## TiAuAl(10-13) surface (P6_3/mmc)
r²SCAN results
specific surface energy: 1.57 J/m2